Computed values

the reactant complex of the gas-phase reaction MoOCl4 + Si(OH)3(Si(OH)3) → MoO(Si(OH)3)Cl3 + SiCl(OH)3 (singlet; second reactant: a molecular model of an oxygen vacancy, which is an Si-Si bond; surface modeled: silica) was studied in r²SCAN-D4//ωB97X-D3(BJ) (remark: not checked against measurements), where its ΔH(298 K) relative to separated reactants equals -68.3 kJ mol⁻¹.
W_i in amorphous GeSe (mean over the most stable site of each cell) was studied in r²SCAN+rVV10 on r²SCAN geometries (remark: not checked against measurements; a learned potential made the glass), where its (+3/+1) defect level above the top of the valence band equals 0.10 eV and its (+1/0) defect level above the top of the valence band equals 0.40 eV.
Within PBEsol on r²SCAN geometries, Y_Nb in a-NbN (site-averaged) (remark: not checked against measurements; a learned potential made the glass; sites were chosen for an easy hop of the host's atom) is found to have a vacancy binding energy, Eb, with a neighbouring Nb vacancy (positive if attractive) of 0.45 eV, a migration barrier into a neighboring Nb vacancy of 0.69 eV and a vacancy-hop activation energy relative to Nb self-diffusion (migration barrier difference minus binding energy) of -1.29 eV.
CH₂* → CH* + H*, Al/Cu-terminated θ-CuAl₂(101) was studied in RPBE//rev-vdW-DF2, where its activation barrier relative to the adsorbed reactant equals 1.21 eV.